{"formula": "monoclinic MgZn₃O₄", "sg": "Cm, No. 8", "case": "substitutional N impurity at the O site (NO) (site 1 of 4), under -2.4% of biaxial strain in the (11-20) plane, 1 in 16", "xc": "HSE06@PBE", "calculated gap between filled and empty levels [eV]": 1.292, "net spin moment of the cell [μB]": 0.999, "largest spin moment on one atom [μB]": 0.226}